Simulation summary

MACE-MPA-0 (machine-learned potential) predicts that the neutral nitrogen vacancy (site 4 of 4) in monoclinic barium niobium nitride (Ba2NbN3) [C2/c] (24-atom supercell, referenced to the pure elements) has an E_form of 2.87 eV.
SevenNet-l3i5 (machine-learned potential) predicts that a neutral Pt vacancy in FePtCu [Imm2] (27-atom cell, from the pure elements) (remark: doubtful: it relaxed to a cell whose proportions differ from the given one's by over 8%) has an E_form of 1.56 eV.
PBEsol gives the neutral carbon vacancy (next to 1 Si) in monoclinic GeSiCSn [Pm] (32-atom supercell, referenced to the pure elements) an E_form of -0.79 eV.
SevenNet-0 (machine-learned potential) predicts that a neutral iron-on-nickel antisite defect (14-fold site) in monoclinic intermetallic YFe4Ni8 [C2/m] (26-atom supercell, referenced to the pure elements) has an E_form of -0.05 eV.
PBEsol predicts that a neutral Mg-on-Zn antisite in Ba3Mg4Zn4 [I-42m] (33-atom cell, from the pure elements) has an E_form of 0.28 eV.
HSE06 gives a neutral magnesium-on-zinc antisite defect (3-fold site) in monoclinic intermetallic MgScZn3 [P21/m] (40-atom supercell, referenced to the pure elements) (remark: doubtful: it includes the strain energy of another functional's geometry) an E_form of 0.94 eV.
PET-OMat-S (machine-learned potential) predicts that the neutral scandium vacancy in hexagonal intermetallic Sc3Ru2IrAl3 [P-62m] (27-atom supercell, referenced to the pure elements) has an E_form of 3.51 eV.
HSE06 predicts that the neutral hafnium vacancy in monoclinic Zr2Hf4CN5 [C2/m] (36-atom supercell, referenced to the pure elements) (remark: doubtful: it includes the strain energy of another functional's geometry) has an E_form of 2.82 eV.